Nb2 Ru9 V1 (space group P4/mmm) was studied in r2SCAN meta-GGA, where its energy above hull equals 81 meV/atom. Within r2SCAN meta-GGA, Ba1 Fe1 N2 (space group C2/c) is found to have an energy above hull of 43 meV/atom. Within r2SCAN meta-GGA, Co1 Fe3 Pd12 (space group P4/mmm) is found to have an energy above hull of 21 meV/atom, a states at Fermi level of 0.62 per eV per atom and an unenhanced Sommerfeld coefficient of 23.5 mJ/(mol K²). BaRh2In (space group P63/mmc) was studied in r2SCAN meta-GGA, where its energy above hull equals 13 meV/atom. Within r2SCAN meta-GGA, Ir1 Mn3 Nb2 (space group C2) is found to have an energy above hull of 29 meV/atom, a cohesive energy of 5.21 eV/atom, a states at Fermi level of 0.91 per eV per atom, an unenhanced Sommerfeld coefficient of 12.84 mJ/(mol K²), a density of 10.01 g/cm³ and a formation energy with spin-orbit coupling of -0.275 eV/atom. Bi1 In12 Mg3 (space group P4/mmm) was studied in r2SCAN meta-GGA, where its energy above hull equals 59 meV/atom. Within r2SCAN meta-GGA, Ho6Co2Al (space group Immm) is found to have an energy above hull of 7 meV/atom. Within r2SCAN meta-GGA, As2 Ce1 O2 Y1 Zn2 (space group P4mm) is found to have an energy above hull of 6 meV/atom. Within r2SCAN+rVV10, PuSbI6 (space group C2) is found to have an energy above hull of 13 meV/atom. Within r2SCAN+rVV10, Ba4 Ga2 O1 (space group P2_1/m) is found to have an energy above hull of 83 meV/atom, a cohesive energy of 3.58 eV/atom, a states at Fermi level of 0.66 per eV per atom and an unenhanced Sommerfeld coefficient of 10.92 mJ/(mol K²). Within r2SCAN meta-GGA, In12Sn6Bi (space group R-3m) is found to have an energy above hull of 94 meV/atom. Ba4MgGa3 (space group Pmm2) was studied in r2SCAN meta-GGA, where its energy above hull equals 72 meV/atom, its cohesive energy equals 2.62 eV/atom, its states at Fermi level equals 0.91 per eV per atom, its unenhanced Sommerfeld coefficient equals 17.20 mJ/(mol K²) and its density equals 4.38 g/cm³. I1 O6 Pt1 Sr1 (space group P312) was studied in r2SCAN meta-GGA, where its energy above hull equals 106 meV/atom, its cohesive energy equals 3.94 eV/atom, its density equals 6.33 g/cm³ and its formation energy with spin-orbit coupling equals -1.080 eV/atom. Within r2SCAN meta-GGA, In1 Mn2 Ti3 (space group P4/mmm) is found to have an energy above hull of 46 meV/atom. Al1 C1 Cr3 (space group Pm-3m) was studied in r2SCAN meta-GGA, where its energy above hull equals 86 meV/atom. Within r2SCAN meta-GGA, AgIn7 (space group Fm-3m) is found to have an energy above hull of 69 meV/atom. Within r2SCAN meta-GGA, Cl1 N12 Rb7 (space group R-3) is found to have an energy above hull of 46 meV/atom. Mn8 Nb3 Rh1 (space group P3m1) was studied in r2SCAN meta-GGA, where its energy above hull equals 80 meV/atom. Within r2SCAN meta-GGA, YZr3 (space group P-6m2) is found to have an energy above hull of 87 meV/atom, a cohesive energy of 5.21 eV/atom, a states at Fermi level of 0.96 per eV per atom, an unenhanced Sommerfeld coefficient of 9.04 mJ/(mol K²) and a density of 5.92 g/cm³. C1 V6 Zn2 (space group P-62m) was studied in r2SCAN meta-GGA, where its energy above hull equals 71 meV/atom. Ag2 Ce1 In1 (space group Fm-3m) was studied in r2SCAN meta-GGA, where its energy above hull equals 8 meV/atom. Within r2SCAN meta-GGA, Fe3 Ga2 (space group C2/m) is found to have an energy above hull of 46 meV/atom, a cohesive energy of 4.01 eV/atom, a states at Fermi level of 0.47 per eV per atom, an unenhanced Sommerfeld coefficient of 5.55 mJ/(mol K²) and a density of 8.05 g/cm³. Within r2SCAN+U, Ga1 Mo1 O6 V1 (space group P4_2nm) is found to have an energy above hull of 18 meV/atom. Within r2SCAN meta-GGA, Ir1 Mn2 (space group Cmcm) is found to have an energy above hull of 12 meV/atom. Ir5 Mn1 V4 (space group P4/mmm) was studied in r2SCAN meta-GGA, where its energy above hull equals 35 meV/atom, its cohesive energy equals 6.30 eV/atom, its states at Fermi level equals 0.75 per eV per atom, its unenhanced Sommerfeld coefficient equals 17.6 mJ/(mol K²), its density equals 14.66 g/cm³ and its formation energy with spin-orbit coupling equals -0.542 eV/atom. Within r2SCAN meta-GGA, Zr3Pd2Pt (space group P21/m) is found to have an energy above hull of 5 meV/atom. Within r2SCAN meta-GGA, Co1 Si1 V1 (space group Pnma) is found to have an energy above hull of 0.0 meV/atom and a cohesive energy of 5.24 eV/atom. Within r2SCAN meta-GGA, Ga1 V6 Zn1 (space group Amm2) is found to have an energy above hull of 44 meV/atom. Within r2SCAN meta-GGA, CeHTe (space group P63/mmc) is found to have an energy above hull of 16 meV/atom. Within r2SCAN meta-GGA, Ag1 F8 Sr2 (space group Immm) is found to have an energy above hull of 40 meV/atom. Within r2SCAN meta-GGA, Ga2 In9 Sn1 (space group P4/mmm) is found to have an energy above hull of 75 meV/atom. Within r2SCAN meta-GGA, Cr2 Ni15 Y2 (space group R-3m) is found to have an energy above hull of 17 meV/atom, a cohesive energy of 4.64 eV/atom, a states at Fermi level of 0.97 per eV per atom, an unenhanced Sommerfeld coefficient of 43.3 mJ/(mol K²) and a density of 8.13 g/cm³.